| compound | system | functional | remark | result |
|---|---|---|---|---|
| gas-phase reaction GaCl2(NEt2) → GaCl2(NHEt) + C2H4 | - | PBE0-D3(BJ) | not checked against measurements | one-step enthalpic barrier at 298 K 287.0 kJ mol⁻¹; ΔS‡ (298 K, 1 bar), one step 5 J/(mol K) |
| (-111) face of β-ZrF<sub>4</sub> | reaction Zr(PMe3)* + PMe3(g) → Zr(PMe3)2* at a top Zr atom (originally bonded to 6 F), 1.80 nm² surface cell | rev-vdW-DF2//r²SCAN+rVV10 | not checked against measurements; a state may be metastable | energy change on ligand uptake -0.46 eV |
| the aqueous cleavage of the Si-C bond of SiF3-CH(SiH3)2 (a cluster model of SiC or SiCO) by HF | 3 further explicit waters, etchant at 1 mol/L, associative path | ωB97M-V/SMD//B3LYP-D4 | this method missed its lab check | electronic part (gas phase) of the Gibbs activation barrier at 25 °C 105.2 kJ mol⁻¹; ΔΔG‡_solv (continuum model, 25 °C) -10.4 kJ mol⁻¹; ΔZPVE term in ΔG‡ (25 °C) -1.4 kJ mol⁻¹; finite-temperature enthalpy correction to the Gibbs free energy barrier (without ZPVE) at 25 °C -0.8 kJ mol⁻¹; activation entropy term −TΔS‡ at 25 °C 55.9 kJ mol⁻¹ |
| adsorbed cyclo[C(CH<sub>2</sub>CH<sub>3</sub>)CH<sub>2</sub>CH<sub>2</sub>CH<sub>2</sub>CH<sub>2</sub>] on the Al-terminated RuAl(100) surface | - | optB88-vdW//rev-vdW-DF2 | the same calculation in rev-vdW-DF2 missed its lab check | formation energy referenced to gas-phase CH<sub>4</sub> and H<sub>2</sub> 4.41 eV |